{"formula": "TaCo", "sg": "P63/mmc", "case": "(10-10) surface, 4.3 Å film", "xc": "PBEsol+SOC", "net magnetic moment μ [μB/atom]": 0.4}
{"formula": "TiTa3", "sg": "P4/mmm", "case": "neutral Ta vacancy (next to 8 Ta), 32-atom cell, Ti-rich", "xc": "DFT-PBEsol", "formation enthalpy [eV]": 2.7}